Simulation summary

| formula | space group | method | density [g/cm³] |
|---|---|---|---|
| Ba3F12Li4Sr | Im-3m, no. 229 | PBEsol | 5.20 |